At the DFT (r2SCAN) level, Ru-99 Moessbauer spectrometry of intermetallic Pr5Ru3Al2 (I213) shows a δ_IS (Ru, rel. to Ru metal) of 0.02 mm/s, a Mössbauer quadrupole coupling of ruthenium of -1.11 mm/s, a principal EFG component V_zz at the Ru site of -14.4 ×10²¹ V/m² and a η of the EFG at Ru of 0.90. According to DFT (r2SCAN), intermetallic MoFe2Pt3 (P4/mmm) has a calculated electronic band gap of 0.00 eV. At the r2SCAN+rVV10 level, strontium tin sulfide (Sr5SnS6) (C2/m) shows a 5s orbital population per Sn atom (occupied states) of 1.9, a Sn 5s-band center vs. VBM (occupied states) of -4.90 eV, a 5p orbital population per Sn atom (occupied states) of 1.6, a 3p orbital population per S atom (occupied states) of 5.3 and a S 3p-band center vs. VBM (occupied states) of -1.92 eV. At the DFT (r2SCAN) level, intermetallic La3Ir2Al4 (C2/m) shows a density of states at the Fermi level of 0.63 per eV per atom. According to r2SCAN+U, strontium manganese neptunium oxide (Sr2MnNpO6) (P21/c) has a formation enthalpy of -3.03 eV per atom. According to DFT (r2SCAN), calcium zinc gallium silicide (Ca2Zn4Ga3Si) (P-4m2) has a calcium 3d density of states at the Fermi energy per eV per calcium atom of 0.29, a zinc 3d density of states at the Fermi energy per eV per zinc atom of 0.016, a gallium 4s density of states at the Fermi energy per eV per gallium atom of 0.054, a gallium 4p density of states at the Fermi energy per eV per gallium atom of 0.54 and a silicon 3p density of states at the Fermi energy per eV per silicon atom of 0.33. At the hybrid DFT (HSE06) level, terbium erbium tungsten nitride (TbErW2N6) (C2/c) (remark: 4f levels left out) shows a calculated smallest direct band-gap energy E_g,dir of 3.57 eV, a calculated band-gap energy (incl. SOC) of 3.33 eV and a calculated minimum direct band gap with spin-orbit coupling of 3.51 eV. At the r2SCAN+rVV10 level, C16H22Cl6F2N2Sn (P-1) shows a 2p orbital population per N atom (occupied states) of 3.5, a N 2p-band center vs. VBM (occupied states) of -7.34 eV, a 1s orbital population per H atom (occupied states) of 0.6, a H 1s-band center vs. VBM (occupied states) of -5.49 eV, a 5s orbital population per Sn atom (occupied states) of 1.1 and a Sn 5s-band center vs. VBM (occupied states) of -8.20 eV. At the DFT (r2SCAN) level, MgCu2-type CaAl2 shows a formation enthalpy of -0.36 eV per atom. In experiments on it, the formation enthalpy is -100 kJ/mol, or -0.346 eV/atom. At the r2SCAN+U level, K1 O14 P4 V2 (P-1) shows a calculated energy gap for the semiconducting spin direction of 3.94 eV. At the r2SCAN+U level, Lu2Co(SO4)2(TeO3)2 (P-1) shows a principal EFG component V_zz at the Lu site of -12.7 ×10²¹ V/m², a η of the EFG at Lu of 0.50, an unsigned quadrupole coupling constant (QCC) of Lu of 1073 MHz, a highest nuclear quadrupole resonance frequency of lutetium of 224 MHz, a principal EFG component V_zz at the Co site of 10.5 ×10²¹ V/m² and a η of the EFG at Co of 0.41. At the DFT (r2SCAN) level, Ca2Ni2Si (Immm) shows a calcium 3d density of states at the Fermi energy per eV per calcium atom of 0.30, a nickel 3d density of states at the Fermi energy per eV per nickel atom of 0.48 and a silicon 3p density of states at the Fermi energy per eV per silicon atom of 0.67. At the DFT (r2SCAN) level, Ag1 O8 P2 Pd2 (Fddd) shows a shear modulus of 48.5 GPa, a Young's modulus E of 124 GPa, a ν of 0.27, a ρ of 5.51 g cm⁻³, a bulk modulus under hydrostatic loading of 88.1 GPa and a universal anisotropy factor A_U of 0.41. At the r2SCAN+rVV10 level, C15H12N6OPbS2 (P-1) shows a band gap pressure coefficient of 90.9 meV/GPa, a calculated volume deformation potential of the band gap a_V of -1.12 eV and a bulk modulus under hydrostatic loading of 12.3 GPa. At the DFT (r2SCAN) level, intermetallic KCdIn6 (P4/mmm) shows a formation enthalpy of -0.16 eV per atom. At the r2SCAN shifted to the HSE06 gap level, Na2 O26 Pd1 S8 (P21/c) shows a n(0) of 1.60, an electronic part of the relative permittivity (ε_el) of 2.55, a 589 nm refractive index of 1.62, a birefringence Δn at long wavelengths of 0.058, a birefringence at 589 nm of 0.067 and an Abbe number of 49.